Simulation summary

| formula | symmetry | system | functional | remark | formation energy [eV/atom] |
|---|---|---|---|---|---|
| Pb$_{2}$Rb$_{5}$Cs$_{3}$Cl$_{12}$ | R32 | - | DFT (PBE) | - | -1.79 |
| chalcopyrite InAgS$_{2}$ | - | - | DFT (PBE) | - | -0.43 |
| SnZnTeSe | R3m | - | rev-vdW-DF2 | - | -0.41 |
| CsSeO$_{4}$ | I4$_{1}$/amd | - | PBE+D3(BJ) | doubtful: it includes the strain energy of another functional's geometry | -0.89 |
| Na3CuI4 | P-43m | - | PET-MAD-S 1.6 (machine-learned potential) | - | -1.20 |
| HfTiS2Se2 | Pm | sheet, 1 layer | PET-OMat-S (machine-learned potential) | doubtful: it includes the strain energy of another functional's geometry | -1.32 |
| Ge$_{4}$S$_{2}$SeTe | Pm | - | rev-vdW-DF2 | - | -0.25 |
| Cd6Se5S | P31m | - | PBEsol+D3 | - | -0.56 |
| ThTe$_{2}$I$_{2}$ | C2/m | free-standing 2D crystal, 1 layer thick | rVV10 | - | -1.09 |
| Pd$_{2}$TeSe$_{3}$ | P2$_{1}$ | - | PBE+rVV10L | doubtful: it includes the strain energy of another functional's geometry | -0.27 |
| Sr2Cu3O5 | Immm | - | RPBE | - | -1.47 |
| Mn$_{3}$Mg$_{2}$O$_{8}$ | C2/m | - | DFT (PBEsol) | - | -2.13 |